With DFT (r2SCAN), we obtain for tantalum [Im-3m, #229] (in tension along [111], other stresses relaxed) (remark: the structure may change to another form before the highest stress; past the first instability in r2SCAN) a strain energy (at 20% tensile strain) of 258.6 meV/atom.
With DFT (r2SCAN), we obtain for CdTe [F-43m] (in tension along [221], other stresses relaxed) a strain energy (at 15% tensile strain) of 92.3 meV/atom, a strain energy (at 17.5% tensile strain) of 118.8 meV/atom, a strain energy (at 20% tensile strain) of 145.6 meV/atom, a strain energy (at 22.5% tensile strain) of 171.7 meV/atom and a strain energy (at 25% tensile strain) of 196.1 meV/atom.
Calculations on BAs [F-43m] (in uniaxial strain normal to (111), lateral lattice held) with DFT (r2SCAN) yield a strain energy (at 1.2% tensile strain) of 2.1 meV/atom, a strain energy (at 3% tensile strain) of 12.7 meV/atom, a strain energy (at 6% tensile strain) of 47.6 meV/atom, a strain energy (at 9% tensile strain) of 100.0 meV/atom, a strain energy (at 12% tensile strain) of 164.6 meV/atom and a strain energy (at 15% tensile strain) of 235.5 meV/atom.
Calculations on rhodium aluminide [Pm-3m, #221] (in tension along [100], other stresses relaxed) with DFT (r2SCAN) yield a strain energy (at 15% tensile strain) of 115.1 meV/atom, a strain energy (at 17.5% tensile strain) of 150.5 meV/atom, a strain energy (at 20% tensile strain) of 190.2 meV/atom, a strain energy (at 22.5% tensile strain) of 233.4 meV/atom and a strain energy (at 25% tensile strain) of 279.5 meV/atom.